DFT results

| formula | space group | functional | result |
|---|---|---|---|
| PaSe4Br6 | P-1 | r2SCAN+rVV10 | mean Bader basin volume (Pa) 19.0 Å³; mean Bader basin volume (Se) 30.4 Å³; mean Bader basin volume (Br) 37.4 Å³ |
| BrHINa | Cm | r2SCAN+rVV10 | mean Bader basin volume (Na) 10.1 Å³; mean Bader basin volume (H) 4.6 Å³; mean Bader basin volume (I) 52.0 Å³; mean Bader basin volume (Br) 42.6 Å³ |
| α′H-C2S | - | DFT-r2SCAN | mean Bader basin volume (Ca) 12.1 Å³; mean Bader basin volume (Si) 2.8 Å³; mean Bader basin volume (O) 16.0 Å³ |
| AsCa5In2 | I4/mcm | DFT-r2SCAN | mean Bader basin volume (Ca) 17.5 Å³; mean Bader basin volume (In) 47.4 Å³; mean Bader basin volume (As) 52.3 Å³ |
| AgS4SbSn | Imma | DFT-r2SCAN | mean Bader basin volume (Ag) 23.4 Å³; mean Bader basin volume (Sn) 15.2 Å³; mean Bader basin volume (Sb) 20.3 Å³; mean Bader basin volume (S) 27.2 Å³ |
| HfYZn4 | Pmmm | DFT-r2SCAN | mean Bader basin volume (Y) 15.6 Å³; mean Bader basin volume (Hf) 16.6 Å³; mean Bader basin volume (Zn) 18.9 Å³ |
| Au6Bi2Si | Fm-3m | DFT-r2SCAN | mean Bader basin volume (Au) 21.5 Å³; mean Bader basin volume (Si) 10.1 Å³; mean Bader basin volume (Bi) 22.9 Å³ |
| AlGa4RhY | P4/mmm | DFT-r2SCAN | mean Bader basin volume (Y) 15.0 Å³; mean Bader basin volume (Rh) 19.6 Å³; mean Bader basin volume (Ga) 18.1 Å³; mean Bader basin volume (Al) 18.5 Å³ |
| La4Ni2GaGe4 | C2/m | DFT-r2SCAN | mean Bader basin volume (La) 22.8 Å³; mean Bader basin volume (Ni) 16.4 Å³; mean Bader basin volume (Ga) 27.4 Å³; mean Bader basin volume (Ge) 23.3 Å³ |
| Ag3Ba3Sn8 | C2/m | DFT-r2SCAN | mean Bader basin volume (Ba) 27.6 Å³; mean Bader basin volume (Ag) 24.8 Å³; mean Bader basin volume (Sn) 30.6 Å³ |
| C17H20O2 | P-1 | r2SCAN+rVV10 | mean Bader basin volume (C) 8.9 Å³; mean Bader basin volume (H) 6.4 Å³; mean Bader basin volume (O) 15.6 Å³ |
| C3Ca2MgO9 | P31c | DFT-r2SCAN | mean Bader basin volume (Ca) 12.2 Å³; mean Bader basin volume (Mg) 4.7 Å³; mean Bader basin volume (C) 3.0 Å³; mean Bader basin volume (O) 14.5 Å³ |
| Ca3Li4Mn2N6 | C2/m | DFT-r2SCAN | mean Bader basin volume (Li) 3.0 Å³; mean Bader basin volume (Ca) 12.5 Å³; mean Bader basin volume (Mn) 9.0 Å³; mean Bader basin volume (N) 17.2 Å³ |
| AgIrY4 | F-43m | DFT-r2SCAN | mean Bader basin volume (Y) 20.6 Å³; mean Bader basin volume (Ir) 36.7 Å³; mean Bader basin volume (Ag) 33.3 Å³ |
| IrSbTe | Pca2_1 | DFT-r2SCAN | mean Bader basin volume (Ir) 21.2 Å³; mean Bader basin volume (Sb) 21.4 Å³; mean Bader basin volume (Te) 24.4 Å³ |
| Au6MnSn | P4/mmm | DFT-r2SCAN | mean Bader basin volume (Mn) 11.1 Å³; mean Bader basin volume (Au) 19.3 Å³; mean Bader basin volume (Sn) 17.7 Å³ |
| Ti2VPt5 | Ibam | DFT-r2SCAN | mean Bader basin volume (Ti) 9.0 Å³; mean Bader basin volume (V) 9.5 Å³; mean Bader basin volume (Pt) 18.7 Å³ |
| LaS3U | Pnma | DFT-r2SCAN | mean Bader basin volume (La) 20.6 Å³; mean Bader basin volume (U) 20.9 Å³; mean Bader basin volume (S) 26.2 Å³ |
| Eu3Ag2In9 | Immm | DFT-r2SCAN | mean Bader basin volume (Eu) 22.3 Å³; mean Bader basin volume (Ag) 23.3 Å³; mean Bader basin volume (In) 27.1 Å³ |
| BrF2U | Cmcm | r2SCAN+U | mean Bader basin volume (U) 19.3 Å³; mean Bader basin volume (Br) 33.9 Å³; mean Bader basin volume (F) 13.1 Å³ |
| Rb2K3NaCl6 | C2/m | r2SCAN+rVV10 | mean Bader basin volume (Rb) 27.5 Å³; mean Bader basin volume (K) 21.5 Å³; mean Bader basin volume (Na) 10.5 Å³; mean Bader basin volume (Cl) 39.1 Å³ |
| La2Co3Sn5 | Ibam | DFT-r2SCAN | mean Bader basin volume (La) 23.0 Å³; mean Bader basin volume (Co) 16.8 Å³; mean Bader basin volume (Sn) 24.7 Å³ |
| CoNi2Sr | R-3m | DFT-r2SCAN | mean Bader basin volume (Sr) 20.4 Å³; mean Bader basin volume (Co) 18.1 Å³; mean Bader basin volume (Ni) 17.9 Å³ |
| CeCl8Cu2K | P-1 | r2SCAN+U | mean Bader basin volume (K) 22.7 Å³; mean Bader basin volume (Ce) 17.9 Å³; mean Bader basin volume (Cu) 13.9 Å³; mean Bader basin volume (Cl) 32.9 Å³ |